Calculated properties

r2SCAN+rVV10 predicts that Ti(NMe2)4 adsorbed on 4H-SiC(0001), with one OH on each top Si atom (molecular adsorbate, areal density 1.02 nm⁻²) (remark: not checked against measurements; an idealized termination) has an adsorption energy (negative if bound) of -0.74 eV.
optB88-vdW//r2SCAN+rVV10 gives the reaction [C4H7O]* + Ru(tmm)(CO)3 → [C4H7O]Ru(tmm)(CO)2* + CO (Ru(tmm)(CO)3 = tricarbonyl(trimethylenemethane)ruthenium) at a full inhibitor layer of butanal (bound by butanal → C4H7O* + ½ H2; 5.9 per nm²) on bare Mo(110) (1.54 nm² cell) (remark: not checked against measurements; a structure isn't fully relaxed; from a constrained structure, not a true saddle) a transition-state energy (relative to the separated reactants) of 4.45 eV and an activation barrier (from the adsorbed state) of 5.03 eV.
DFT (r2SCAN) predicts that S segregant at the Σ11 (332)[1-10] STGB in fcc Cu (preferred interstitial site, areal solute density 1/1.20 nm⁻²) (remark: this method missed its lab check) has a segregation energy from a substitutional site in bulk Cu (negative if bound) of -0.68 eV.
ωB97M-V/SMD//B3LYP-D4 with no outer waters gives aqueous C3H6NO3⁻ (singlet, protonated at alcohol O; ligand, in any protonation state: L-serinate) a HOMO energy of -9.376 eV, a LUMO energy (may be a diffuse state) of 1.134 eV, a continuum solvation energy of -302.2 kJ/mol and a dipole moment (about the center of mass) of 9.94 D.
LAK with a full core hole on r2SCAN geometries gives an O atom (neighbours Ga at 1.90 Å (which has 5 O), Zn at 2.00 Å (4 O), In at 2.22 Å (5 O), In at 2.30 Å (5 O)) in amorphous phase of In-Ga-Zn-O with 5:1:3 cation stoichiometry (defect-free, melt-quenched sample 3, broadened by 1 eV, energy scale aligned to the experimental peak of ZnO) (remark: not checked against measurements; a learned potential made the glass) a peak cross-section of the O K-edge absorption (1st of 2 peaks) of 1.29 Mb and a peak cross-section of the O K-edge absorption (2nd of 2 peaks) of 0.76 Mb.
ωB97M-V//ωB97X-D3(BJ) gives the gas-phase silylation Ru(CH3)Cp(CO)2 + SiH4 → Ru(SiH3)(CH3)(CO)2 + CpH (remark: not checked against measurements; the saddle lies below the separated products; part of the path wasn't followed, so the barrier may be higher) an activation enthalpy at 298 K (from separated reactants, singlet path) of 160.6 kJ/mol.
hybrid DFT (HSE06) predicts that interstitial hydrogen close to the interface between pseudomorphic Al0.25Ga0.75N and GaN(0001) (5.0 Å into the Al0.25Ga0.75N from interface 1, the Ga face, (0001), of GaN against Al0.25Ga0.75N, bonded to 1 N at charge +1, bonded to 1 Al + 2 Ga at charge -1) (remark: one site in one model; a metastable level; this method missed its lab check) has a transition level above valence band of GaN (0/-1) of 1.97 eV, a transition level below conduction band of GaN (0/-1) of 1.24 eV, a transition level above valence band of Al0.25Ga0.75N (0/-1) of 2.14 eV and a transition level below conduction band of Al0.25Ga0.75N (0/-1) of 1.58 eV.
HSE06 on r2SCAN geometries predicts that an In atom (neighbours O at 2.04, 2.07, 2.14 and 2.14 Å; H at 2.43 Å; nearest metal Ga at 3.25 Å; 2.43 Å from the defect) at interstitial H (charge 0; as H on metal; nearest metals Ga at 1.9 Å, In at 2.4 Å, In at 2.5 Å, In at 2.6 Å and Ga at 2.9 Å) in amorphous In-Ga-Zn oxide (In:Ga:Zn = 3:2:1) (remark: a learned potential made the glass; this form is never the stable one in HSE06) has a net s spin on the atom (in its PAW sphere) of -0.005 electrons, a net p spin on the atom (in its PAW sphere) of -0.005 electrons and a net d spin on the atom (in its PAW sphere) of 0.002 electrons.
r2SCAN+rVV10 predicts that the band of the bend of SiH bonded to three Si (8 modes per cell) on Si(100)-(2×1) with 0.5 ML OH and 0.5 ML H (one of each on every dimer, OH all on one side of the row) (1.2 nm² per periodic cell) has a harmonic wavenumber (intensity-weighted mean) of 614 cm-1 and a harmonic wavenumber with D in place of H of 454 cm-1.
harmonic transition-state theory on r2SCAN+rVV10//rev-vdW-DF2 predicts that the reaction CCHCH2CCCH2CHC* → CCHCH2CCCHCHC* + H* on Ir(211) (remark: the same calculation in rev-vdW-DF2 missed its lab check on barriers) has a log10 of the forward rate constant in s⁻¹ (200 °C) of 7.8, a log10 of the forward rate constant in s⁻¹ (300 °C) of 8.8, a log10 of the forward rate constant in s⁻¹ (400 °C) of 9.5 and a log10 of the backward rate constant in s⁻¹ (300 °C, per site at unit coverages) of 0.3.
scalar-relativistic r2SCAN gives an isolated pair of neutral Mo and Pt atoms (lowest electronic state found, spin-unrestricted) a net number of unpaired spins (0.35 Å apart) of 2, a net number of unpaired spins (0.4 Å apart) of 2, a net number of unpaired spins (0.45 Å apart) of 2, a net number of unpaired spins (0.5 Å apart) of 4, a net number of unpaired spins (0.6 Å apart) of 4 and a net number of unpaired spins (0.7 Å apart) of 4.
DD-PBE0 gives fluorine incorporated in place of oxygen in an amorphous Ga-Zn-O network (Ga-to-Zn ratio of 1 to 1) (O site, first coordination shell in the undefected structure: 2 Ga (1.80, 1.83 Å) + 1 Zn (1.95 Å)) (remark: a learned potential made the glass; not checked against measurements; one site in one model) a reaction energy of filling the O vacancy (negative if favourable) (from ½F2, charge 0 when empty and +1 when filled, Fermi level at the conduction band minimum) of -3.30 eV and a reaction energy of filling the O vacancy (negative if favourable) (from ½F2, charge +2 when empty and +1 when filled, Fermi level at the conduction band minimum) of -5.72 eV.
transition-state theory on rev-vdW-DF2//r2SCAN+rVV10 predicts that the reaction Ru(tmm)(CO)3 → Ru(tmm)(CO)2* + CO (Ru(tmm)(CO)3 = tricarbonyl(trimethylenemethane)ruthenium) at a full inhibitor layer of acetylacetone (enol) (bound by Hacac + OH* → C5H7O2* + H2O; 2.0 per nm²), less one molecule per cell, on a-TiO2 slab with 4.1 surface OH per nm² (supercell area 1.46 nm², p_gas = 10 Pa) (remark: not checked against measurements; one patch of a glass that a learned potential made; with estimated vibrations) has a Arrhenius activation energy of desorption of the gaseous product (250 °C) of 0.20 eV and a log10 of the rate constant of desorption of the gaseous product in s⁻¹ (250 °C) of 12.4.
PBE0-D3(BJ)/SMD//B3LYP-D4 gives the aqueous reaction Si(OH)(CH3)3 + HF → SiF(CH3)3 + H2O (undissociated molecules at 1 mol/L in pure water, no explicit solvent) (remark: checked against only a few measurements; the continuum hydrates HF too weakly) a Gibbs energy of reaction at 25 °C of -42.7 kJ/mol.
DFT (r2SCAN) predicts that an In atom (neighbours O at 2.13, 2.17, 2.28, 2.29 and 2.30 Å; nearest metal Ga at 3.08 Å; 1.85 Å from the defect) with the most spin in its sphere at an O vacancy (charge +1; the missing O was bonded to 2 In and 2 Zn; nearest metals In at 1.9 Å, In at 2.3 Å, Zn at 2.3 Å, Zn at 2.4 Å and Zn at 3.4 Å) in amorphous phase of In-Ga-Zn-O with 1:3:2 cation stoichiometry (remark: a learned potential made the glass; this form is never the stable one in HSE06) has a net s spin on the atom (in its PAW sphere) of 0.119 electrons, a net p spin on the atom (in its PAW sphere) of 0.059 electrons and a net d spin on the atom (in its PAW sphere) of 0.002 electrons.
LAK on r2SCAN geometries gives an In atom (bonded to 6 O at 2.08 to 2.37 Å) in low-density non-crystalline InGaZnO4 (mass density 5.53 g/cm³) (pristine structure from quench run 7) (remark: such values missed their lab check, which had only other elements; a learned potential made the glass) a quadrupole coupling C_Q of ¹¹⁵In of -279 MHz.
PBE0-D3(BJ)/SMD//B3LYP-D4 with no outer waters predicts that the aqueous conversion of [Sn(NH2OH)(H2O)5]²⁺ (distorted pentagonal pyramidal, singlet, ligand bound by 1 O on N, protonated at amine N) to [Sn(NH2OH)(H2O)3]²⁺ (seesaw, singlet, ligand bound by 1 O on N, protonated at amine N) (balanced by liquid water; ligand, in any protonation state: hydroxylamine) (remark: not checked against measurements) has a standard Gibbs energy change at 25 °C of -8.4 kJ/mol.
r2SCAN+rVV10 gives SiH2(NEt2)2 adsorbed on Si0.5Ge0.5(100)-(2×1), with one Cl on each dimer atom (molecular adsorbate, areal density 0.41 nm⁻²) (remark: not checked against measurements; one random arrangement of the alloy) an adsorption energy (negative if bound) of -0.51 eV.
r2SCAN-D4//ωB97X-D3(BJ) gives the H-loss channel forming SeI⁻ in DEA to gaseous SeHI (remark: not checked against measurements) a thermochemical threshold energy at 0 K of 0.50 eV.
scalar-relativistic Hartree-Fock predicts that a two-atom system of uncharged K and Se in free space (ΔE = E_pair − ΣE_atom, lowest electronic state identified) (remark: not checked against measurements) has an interaction energy (1.1 Å apart) of 83.32 eV, an interaction energy (1.2 Å apart) of 55.86 eV, an interaction energy (1.3 Å apart) of 38.01 eV, an interaction energy (1.4 Å apart) of 26.44 eV, an interaction energy (1.5 Å apart) of 18.88 eV and an interaction energy (1.6 Å apart) of 13.81 eV.
r2SCAN on HSE06 geometries gives a substitutional N impurity at the O site (N_O) in c-In2O3 (charge +3, spin 1, about C1 symmetry, nucleus: In with 5 O at 2.09 to 2.17 Å, 2.58 Å from the atom with the most spin) (remark: the isotropic part lacks core polarization) an isotropic ¹¹⁵In hyperfine coupling a of -31.6 MHz and an axial ¹¹⁵In hyperfine coupling b (A∥ = a + 2b) of 4.29 MHz.
harmonic transition-state theory on RPBE//rev-vdW-DF2 gives B2* → 2 B* on Si-terminated tetragonal MoSi2(112) (remark: the surface itself rearranges; the barrier may be far too high, as the path may not begin at the reactant's lowest pose; only an estimate, as no saddle converged) a log10 of the forward rate constant in s⁻¹ (200 °C) of 3.1, a log10 of the forward rate constant in s⁻¹ (300 °C) of 4.9 and a log10 of the forward rate constant in s⁻¹ (400 °C) of 6.1.
DFT (r2SCAN) gives an O atom (bonded to 1 In and 2 Zn; 2.92 Å from the defect) at an O vacancy holding one H (charge -1; as H on metal; the missing O was bonded to 1 Ga and 3 Zn; nearest metals Zn at 1.7 Å, Zn at 1.8 Å, Zn at 2.3 Å, Ga at 2.8 Å and In at 3.5 Å) in amorphous phase of In-Ga-Zn-O with 1:2:1 cation stoichiometry (remark: not checked against measurements; a learned potential made the glass; metals trap two of the electrons, and in HSE06 such forms are almost never as stable as charge +1; without the cell's charged background, about 0.2 eV higher per unit of positive charge; with the core hole its sign may differ) an initial-state O 1s binding-energy shift (relative to its element's mean in the defect-free film) of -0.37 eV and an initial-state O 1s binding-energy shift (relative to the same atom without the defect) of 0.36 eV.
r2SCAN+rVV10 predicts that atomic N adsorbed on bare hexagonal La2O3(0001) (coverage of 0.83 × 10¹⁴ cm⁻²) (remark: a bond of the surface opens) has a deformation energy of the surface of 2.46 eV, an interaction energy of the deformed adsorbate and surface of -4.44 eV, a nonlocal dispersion term of the adsorption energy of -0.10 eV, a zero-point energy change on adsorption of 0.09 eV and a highest harmonic wavenumber of the adsorbate of 1185 cm-1.